First-principles data

crystal, system, theory, remark, "slope of defect formation energy vs. (001) biaxial tensile strain, charge state -1, Fermi level at VBM [meV/%]", "slope of defect formation energy vs. tensile strain, uniaxial stress along [100], charge -1, Fermi level at the valence band edge [meV/%]"
baddeleyite-type HfO2, "Cu-on-Hf substitution, ground-state configuration in each charge state", DD-r2SCAN, the spin is unsure; the supercell may bias an open shell's anisotropy; not checked against measurements, 87, -31